Simulation summary

According to RPBE//rev-vdW-DF2, the decomposition of MoBr4(g) into Mo(s) and 2 Br2(g) (remark: this method missed its lab check, putting depositions too far uphill) has a reaction energy (electronic) of 2.94 eV, a ΔG_rxn (200 °C, each gas at 1 bar) of 2.46 eV, a ΔG_rxn (300 °C, each gas at 1 bar) of 2.37 eV and a ΔG_rxn (400 °C, each gas at 1 bar) of 2.28 eV. According to RPBE//rev-vdW-DF2, the reaction 2 Ni(dmap)2(g) + SiH3CH3(g) → Ni2Si(s) + 4 CH3N(CH3)CH2C(CH3)O(g) + 3 H2(g) + CH4(g) (dmap: 1-dimethylamino-2-propoxide) (remark: this method missed its lab check, putting depositions too far uphill) has a reaction energy (electronic) of -1.54 eV, a ΔG_rxn (200 °C, each gas at 1 bar) of -6.46 eV, a ΔG_rxn (300 °C, each gas at 1 bar) of -7.35 eV and a ΔG_rxn (400 °C, each gas at 1 bar) of -8.24 eV. At the rev-vdW-DF2 level, the reaction 2 MoOCl4(g) + 14/3 SiH3Cl(g) → MoSi2(s) + MoO2Cl2(g) + 8/3 SiCl4(g) + 7 H2(g) (remark: this method missed its lab check, putting depositions too far uphill) shows a reaction energy (electronic) of -5.61 eV, a ΔG_rxn (200 °C, each gas at 1 bar) of -7.44 eV, a ΔG_rxn (300 °C, each gas at 1 bar) of -7.76 eV and a ΔG_rxn (400 °C, each gas at 1 bar) of -8.10 eV. At the optB88-vdW//rev-vdW-DF2 level, the reaction Ru(dmbd)(CO)3(g) + 5/4 CH3OH(g) → Ru(s) + 5/4 dmbd(g) + 3/2 CO2(g) + 5/4 HCHO(g) (dmbd: 2,3-dimethylbutadiene) (remark: this method missed its lab check, putting depositions too far uphill) shows a reaction energy (electronic) of 0.51 eV, a ΔG_rxn (200 °C, each gas at 1 bar) of -0.65 eV, a ΔG_rxn (300 °C, each gas at 1 bar) of -0.87 eV and a ΔG_rxn (400 °C, each gas at 1 bar) of -1.08 eV.